ZrTi2 (Cmcm); r2SCAN (remark: elastically unstable); stiffness matrix element C44: 43.0 GPa; stiffness matrix element C55: 42.7 GPa; stiffness matrix element C66: -13.9 GPa
monoclinic TlMnFe2Br8 (Cm, No. 8); r2SCAN+U+rVV10; electron effective mass m*: 7.00 m₀
orthorhombic ScRuGe (Pnma, No. 62); r2SCAN; Ge 4p orbital occupancy per atom: 3.0; Ge 4p-band center vs. E_F (occupied states): -3.32 eV
orthorhombic ordered HgSe0.25S0.75 (Pmn2_1, No. 31); r2SCAN+rVV10; main component V_zz of the EFG tensor at Se: 0.76 ×10²¹ V/m²; EFG asymmetry (Se): 0.13